A surface Al atom (bonded to 5 O, and to O of the adsorbate; 1.6 Å below the adsorbate-free surface's top heavy atom) beside intact adsorbed acetylacetone (enol) on α-Al₂O₃(11̄02) after hydroxylation, with 4.1 OH/nm² in terminal and 4.1 OH/nm² in bridging positions (θ = 0.82 nm⁻²) was studied in PBEsol ΔSCF on r2SCAN+rVV10 geometries (remark: its calibration, in a metal, may not carry over; at best metastable, as a reacted form is lower), where its Al 2p3/2 binding energy (referenced to the vacuum level of the adsorbate-free surface, calibrated to one measured line) equals 78.78 eV.